Calculated properties

TiCo2Ni (space group I-4m2) / DFT (PBEsol) / density of electronic states g(E) within roughly 0.2 eV on either side of the Fermi level 0.910 states/eV per atom / avg. Fermi velocity v_F 2.389 10⁵ m/s / spin polarization near E_F -52.48 % / largest local magnetic moment (spin contribution) 1.150 Bohr magnetons
BiO6Pb2Ta (space group P4/mmm, tetragonal), under 2 GPa pressure / MS2 / density of electronic states g(E) within roughly 0.2 eV on either side of the Fermi level 0.189 states/eV per atom